Simulation summary

Si0.5Ge0.5(100)-(2×1):H (one H per dimer atom), etch step (*Ge)2(*GeH)SiH + H2O(g) → (*Ge)(*GeH)SiH(OH) + *GeH (H2O breaking the Si-Ge back bond), site: Si, initial bonds: H 1.49 Å, Ge 2.38 Å, Ge 2.39 Å, Ge 2.45 Å, bond broken: 2.39 Å, cell area: 1.22 nm² by r²SCAN+rVV10 (remark: this method missed its lab check on barriers; one random arrangement of the alloy) => activation barrier (from the adsorbed state) 1.39 eV, transition-state energy (relative to the separated reactants) 1.14 eV, reverse barrier 1.20 eV, overall barrier (largest rise from any state to a later one) 1.39 eV
Si (Fd-3m), ordered alloy with B on 1 of 32 Si sites, neutral Si31B cell of symmetry I-43m, in tension along [111], other stresses relaxed by r2SCAN (remark: past the peak, where the crystal may have given way) => volume change (at 17.2% tensile strain) 13.4 %
GaInO4Zn (R3m), potassium on the zinc site by DD-RSH-CAM (remark: a lower state may be missing; this method missed its lab check on levels) => emission width at 300 K (electron capture at charge 0) 0.68 eV
hydroxylated α-Al2O3(0001) surface with 15.3 bridging OH groups per nm², O atom (in C2H6AlO3; bonded to 2 O) of the adsorbed product of the step O-AlMe2* + O3 → O-AlMe(CH2-OOOH)* (earlier: AlMe3 monomer binds at O-H and loses Me as CH4), adsorbed at a surface density of 0.73 × 10¹⁴ per cm² by r²SCAN on r²SCAN+rVV10 geometries (remark: the product may have lower forms; less sure, as electrons probably drifted into a level that the hole pulls down) => Bader charge of O (with the core hole, counting its charge) 0.01 e, adsorbate's gain of Bader electrons with the core hole (which overstates the charge transfer) 0.18